Simulation summary

Fe-Co compound Fe4Co3 (R-3m, rhombohedral) | r²SCAN | mean atoms-in-molecules (AIM) charge on Fe: 0.10 e | mean atoms-in-molecules (AIM) charge on Co: -0.13 e
C6H4Cl2MnN2 (P21/c, monoclinic) | r2SCAN+rVV10 | mean atoms-in-molecules (AIM) charge on Mn: 1.44 e | mean atoms-in-molecules (AIM) charge on C: 0.36 e | mean atoms-in-molecules (AIM) charge on N: -1.30 e | mean atoms-in-molecules (AIM) charge on H: 0.13 e | mean atoms-in-molecules (AIM) charge on Cl: -0.74 e
Ni3Pd2Pt3 (Pmmm) | r²SCAN | mean atoms-in-molecules (AIM) charge on Ni: 0.40 e | mean atoms-in-molecules (AIM) charge on Pd: -0.06 e | mean atoms-in-molecules (AIM) charge on Pt: -0.36 e
CaYSi4 (calcium yttrium silicide) (Immm, orthorhombic) | r²SCAN | mean atoms-in-molecules (AIM) charge on Ca: 1.34 e | mean atoms-in-molecules (AIM) charge on Y: 1.63 e | mean atoms-in-molecules (AIM) charge on Si: -0.74 e